{"formula": "orthorhombic (BF3)(PF3)", "sg": "P2_12_12_1", "case": "element: P", "xc": "BSE on r²SCAN", "redshift of the first phosphorus K-edge peak from the conduction band onset by the Bethe-Salpeter equation [eV]": 7.1, "P K-edge linear dichroism [Mb]": 0.61}